First-principles data

Task: estimate the DFT (r2SCAN) result for the 119Sn Mössbauer spectrum of MgIrSn3 in C2/m.
Answer: mean isomer shift δ with respect to CaSnO3 or SnO2 2.15 mm/s

Q: What does DFT (r2SCAN) give for the 119Sn Mössbauer spectrum of Y3Co2Sn3 in Cmcm?
A: The mean isomer shift δ with respect to CaSnO3 or SnO2 is 1.75 mm/s.

Task: estimate the DFT (r2SCAN) result for the 119Sn Mössbauer effect in Sn4In5Sr2 in C2/m, no. 12.
Answer: mean isomer shift δ with respect to CaSnO3 or SnO2 2.33 mm/s

Q: What does r2SCAN+rVV10 give for the 119Sn Mössbauer effect in Sn2Se3S in Pm, no. 6?
A: The mean isomer shift δ with respect to CaSnO3 or SnO2 is 1.30 mm/s.